First-principles data

Formula, Symmetry, Case, Functional, Remark, Result
gaseous Al(NMe2)3⁺, -, "doublet, cation of: tris(dimethylamido)aluminium", ωB97X-D3(BJ), -, Hirshfeld charge on the Al atom 0.65 e; least positive Hirshfeld charge on one dimethylamido ligand -0.07 e; most positive Hirshfeld charge on one dimethylamido ligand 0.48 e; Hirshfeld spin population on the Al atom 0.03; lowest Hirshfeld spin population on one dimethylamido ligand 0.01; highest Hirshfeld spin population on one dimethylamido ligand 0.94
decomposition of adsorbed SiI₂CH₃ to adsorbed CH₃ and adsorbed SiI₂ on the Mo(110) surface, -, -, rev-vdW-DF2, this method missed its lab check; a reactant or product has no intact minimum; further bonds break past the saddle, activation barrier from the adsorbed reactant 0.94 eV
"initially bare Ag(100), after adsorbing 3.0 Br per nm²", -, "reaction Br(g) → Br(surface), 1.33 nm² cell", r2SCAN+rVV10, this method missed its lab check, mean reaction energy (from zero up to this coverage) -3.28 eV
Rh(111) surface alloy with 25 at.% Ru in the outermost layer, -, -, RPBE, the added element's arrangement is assumed, work function 4.96 eV
SiH3N(CH3)2 adsorbed on Si/Ti-terminated C54-TiSi2(131) (axes a < b < c), -, -, rev-vdW-DF2, "some starts fell apart, so it may be short-lived", zero-point energy change on adsorption 0.01 eV; net Bader charge on the adsorbate -0.57 e; work function change on adsorption (one adsorbate per 1.11 nm²) -0.33 eV; highest harmonic wavenumber of the adsorbate 3030 cm-1
O vacancy near the interface in HfO₂/SiO₂/Si(001), -, "0.1 Å into the amorphous HfO2 from interface 2, the first interface of SiO2 with HfO2, at a site bonded to 2 Hf + 1 Si, Fermi level at the VBM of Si, against O2 molecules", HISS, one site in one model; the defect moves or rebonds away from this site; includes a wider rearrangement of the stack; not converged with the cell's size; a lower structure may be missing; not checked against measurements, formation energy (charge +2) 3.55 eV
WCl₅ adsorbed on the hydroxylated monoclinic HfO₂ (-111) surface (2.3 terminal OH/nm² and 2.3 bridging OH/nm²), -, "undissociated, 0.76 molecules/nm²", r2SCAN+rVV10, "not checked against measurements; at best metastable, as a reacted form is lower in r2SCAN+rVV10; a bond of the surface opens", adsorption energy (negative if bound) -3.23 eV
δ-yttrium dihydride, Fm-3m, r2SCAN-relaxed structure, LAK + Boltzmann transport with a constant relaxation time, the same calculation in r2SCAN missed its lab check on Hall coefficients for a constant mean free path, ordinary weak-field Hall coefficient at 295 K (negative if electron-like) -0.041 ×10⁻¹⁰ m³/C
amorphous Ga-Zn-O with Ga:Zn = 2:1, -, "Zn atom (neighbours O at 1.89, 1.95, 1.97 and 2.01 Å; nearest metal Zn at 3.01 Å; 4.72 Å from the defect) at an O vacancy holding one H (charge 0; as H on metal; the missing O was bonded to 3 Ga; nearest metals Ga at 1.7 Å, Ga at 1.9 Å, Ga at 2.2 Å, Zn at 3.1 Å and Ga at 3.1 Å)", LAK on r2SCAN geometries, not checked against measurements; a learned potential made the glass; the isotropic part lacks core polarization; this form is never the stable one in HSE06, isotropic ⁶⁷Zn hyperfine coupling 11.7 MHz; principal ⁶⁷Zn hyperfine value (smallest in size) 10.7 MHz; principal ⁶⁷Zn hyperfine value (middle in size) 10.7 MHz; principal ⁶⁷Zn hyperfine value (largest in size) 13.7 MHz
RP-type layered perovskite Ca₃Hf₂O₇, -, "Cmc21, zero stress, ideal RP cell axes, a ≤ b", PBEsol, the same calculation in r2SCAN+rVV10 missed its lab check, soft-mode frequency along a 169 cm-1; soft-mode frequency along b 169 cm-1; soft-mode frequency along c 129 cm-1; soft-mode share of the ionic permittivity along a 0.12; soft-mode share of the ionic permittivity along b 0.12; soft-mode share of the ionic permittivity along c 0.10
HZO, P-1, "In dopant on a Zr site, ordered compound, μi set to the pure elements", rev-vdW-DF2 with HSE06 band edges, not checked against measurements, formation energy with Fermi level in mid gap 6.27 eV; most stable charge with Fermi level in mid gap -1 e
diamond cubic Si, Fd-3m, "Ga on Si's site next to a vacancy of Si, charge 0, spin 1/2, about Cs symmetry, nucleus: Si with 4 Si at 2.35 to 2.36 Å, 3.83 Å from the atom with the most spin, mean of 2 alike", PBEsol on HSE06 geometries, the isotropic part lacks core polarization, isotropic ²⁹Si hyperfine coupling a -23.4 MHz; axial ²⁹Si hyperfine coupling b (A∥ = a + 2b) -4.12 MHz
Al, Fm-3m, Hf on Al's site at the coherent twin boundary on (111), r2SCAN (VASP), this method missed its lab check; the reference site may not be converged; no larger than its uncertainty, change in the fault energy per 1% of sites (estimated for a dilute random solution) 1.8 mJ/m²
Cr3Si-type AlMo₃, -, -, HSE06, not checked against measurements, Fermi surface area summed over both spins 21.5 Å⁻²; mean Fermi velocity 5.96 ×10⁵ m/s; density of states at the Fermi level 0.374 states/(eV atom)
vapor-phase conversion of Ru(C₆H₆) into RuH(C₆H₆)(OH) via H₂O oxidative addition, -, -, transition-state theory with Eckart tunneling on ωB97M-V//ωB97X-D3(BJ) (ωB97X-V for some structures), "this method missed its lab check on rates; needs a change of spin, so may be far slower; may be far slower at low pressure", "log10 of the reaction probability per collision (100 °C, singlet path, high-pressure limit) -8.4; log10 of the reaction probability per collision (200 °C, singlet path, high-pressure limit) -7.5; log10 of the reaction probability per collision (300 °C, singlet path, high-pressure limit) -6.9; log10 of the reaction probability per collision (400 °C, singlet path, high-pressure limit) -6.4"
an O vacancy near the interface of amorphous SiO2 on amorphous InGaZnO4 (model 2), -, "1.8 Å into the amorphous SiO2 from interface 1, total charge 0, reaction: Si-Si + H2 → Si-H + H-Si", r2SCAN+rVV10, one path at one site in one model; not checked against measurements, energy of the initial state relative to the neutral site alone and H2 in the gas -0.01 eV; energy of the transition state relative to the neutral site alone and H2 in the gas 1.54 eV; energy of the final state relative to the neutral site alone and H2 in the gas -1.85 eV
(101) surface of α-cristobalite SiO₂ with an areal chlorine density of 4.9 nm⁻², -, "reaction Cl* + SiMe3(NMe2) → NMe2* + SiMe3Cl (SiMe3(NMe2) = (dimethylamino)trimethylsilane), 10 Pa gas pressure, 1.63 nm² cell", transition-state theory on ωB97M-V//r2SCAN+rVV10, r2SCAN+rVV10 missed its lab check on sticking probabilities, Arrhenius activation energy of the reaction from the adsorbed state (250 °C) 1.64 eV; log10 of the rate constant of the reaction from the adsorbed state in s⁻¹ (250 °C) -6.6; log10 of the reverse rate constant in s⁻¹ (250 °C) -7.9; log10 of the reaction probability per collision (250 °C) -19.7
indium antimonide, F-43m, "1/2[1-10](111) slip, glide set", LDA on r2SCAN geometries, not checked against measurements, unstable stacking fault energy (relaxed only along the normal) 2256 mJ/m²
gas-phase dissociative ionization e⁻ + GeMe(OH)3 → GeMe(OH)2⁺ + OH + 2 e⁻, -, -, CCSD(T)//ωB97X-D3(BJ), not checked against measurements, thermochemical threshold energy at 0 K 11.59 eV
3C-silicon carbide, F-43m, K dopant on a C site, r2SCAN, this charge state isn't settled, "distance from the K atom to its nearest neighbour, Si (charge +1) 2.66 Å; displacement of the K atom from the lattice site (charge +1) 0.03 Å"
amorphous Al2O3 with 7.2 OH per nm², -, "reaction benzotriazole → C6H4N3* + H* (by N-H scission), 1.11 nm² cell", r2SCAN+rVV10, one patch of a glass that a learned potential made; other bonds change too; the slab has a lower form, length of the new H-O bond in the product 1.02 Å; length of the new N-Al bond in the product 2.33 Å
β-Si3N4(0001) with 6.0 NH2 and 6.0 NH per nm², -, "surface N atom (bonded to 3 Si, and to Ru of the adsorbate; 1.1 Å below the adsorbate-free surface's top heavy atom) beside the adsorbed product of the step N-H* + Ru(EtCp)2 → N-Ru(EtCp)* + EtCpH, coverage 0.67 per nm²", r2SCAN on r2SCAN+rVV10 geometries, the product may have lower forms, "Bader charge of N (ground state) -2.24 e; Bader charge of N (with the core hole, counting its charge) -1.71 e"
sublimation of 2 Be(BH₄)₂(s) to Be₂B₄H₁₆(g), -, "structural motif: chains, space group: I41cd, formula units per primitive cell: 8", r2SCAN-D4//rev-vdW-DF2, the same calculation in rev-vdW-DF2 missed its lab check on differences between like compounds, static sublimation energy (no vibrations) 99.2 kJ/mol; sublimation enthalpy at 298 K 93.0 kJ/mol
a-In–Ga–Zn–O with cation ratio In:Ga:Zn = 1:3:2, -, "Zn atom (neighbours O at 1.91, 1.94, 1.96 and 2.32 Å; nearest metal Ga at 2.82 Å; 2.35 Å from the defect) at interstitial H (charge +1; as a hydroxyl; nearest metals Zn at 2.4 Å, Zn at 2.5 Å, Ga at 2.6 Å, Zn at 2.7 Å and In at 2.7 Å)", LAK on r2SCAN geometries, such values missed their lab check; a learned potential made the glass, quadrupole coupling C_Q of ⁶⁷Zn 31.8 MHz; field-gradient asymmetry η 0.42
tantalum(V) nitride, Cmcm, "B dopant on a Ta site, occupying 8f with 6 N neighbours at an average 2.09 Å", r2SCAN, -, Bader charge of the B atom (defect charge +4) 2.27 e; Bader charge of the B atom (defect charge -2) 2.27 e
neutral Be atom interacting with a neutral Na atom in vacuum, -, "pair energy minus the sum of the isolated-atom energies, lowest state found", scalar-relativistic MP2, not checked against measurements, interaction energy (0.6 Å apart) 91.88 eV; interaction energy (0.7 Å apart) 54.92 eV; interaction energy (0.8 Å apart) 34.34 eV; interaction energy (0.9 Å apart) 22.67 eV; interaction energy (1 Å apart) 15.84 eV; interaction energy (1.1 Å apart) 11.67 eV
CHCHC/Ru(0001) adsorption system, -, -, r2SCAN+rVV10//rev-vdW-DF2, the same calculation in rev-vdW-DF2 missed its lab check, formation energy (against CH4(g) and H2(g)) 2.81 eV
neutral Se atom interacting with a neutral Rb atom in vacuum, -, "lowest-lying state found, classical elastic scattering, repulsive part of the interaction, vs. relative kinetic energy", scalar-relativistic LDA, not checked against measurements, momentum-transfer cross section (at 100 eV) 4.60 Å²; momentum-transfer cross section (at 300 eV) 2.78 Å²; momentum-transfer cross section (at 1000 eV) 1.47 Å²; momentum-transfer cross section (at 3000 eV) 0.772 Å²
an O vacancy in a stack of orthorhombic Hf0.5Zr0.5O2 between TiN(111) electrodes with 5.6 more O per nm², -, "8.8 Å from the electrode's outer plane at interface 2, in the orthorhombic Hf0.5Zr0.5O2, at a site bonded to 1 Hf + 2 Zr, 6.3×10¹³ per cm²", r2SCAN, one site in one model, "number of Bader electrons that the electrode gains from the defect 0.01; shortest distance across the vacancy, Hf-Zr 3.47 Å"
the fourth transition state in the aqueous cleavage of the Si-O bond of SiF3-OSi(OH)3 (a cluster model of SiO2) by two HF, -, "3 further explicit waters, etchant at 1 mol/L, its parts already together, associative path; at this point: Si-O breaks", ωB97M-V/SMD//B3LYP-D4, -, intrinsic atomic orbital charge on the central Si 2.09 e; intrinsic atomic orbital charge on the leaving O -0.92 e
titanium adsorption system on fcc iridium (100) with one adsorbed atom per cell, -, slab supercell with a 118 Å² surface area per side, PBEsol + Boltzmann transport, the same calculation in r2SCAN missed its lab check, "diffuseness 1 - p of electron scattering (share of drift momentum lost, 0 if specular) 0.426; added resistivity times thickness per surface of a thick film 3.13 μΩ cm nm; diffuse-scattering cross-section per defect 19.3 Å²; rise in resistivity times thickness over the clean surface's, scaled to one defect per nm² 1.42 μΩ cm nm"
aluminum nitride, -, Hf dopant on an Al site, DD-RSH-CAM, a lower state may be missing; a further charge may be stable; this method missed its lab check, highest stable charge 1 e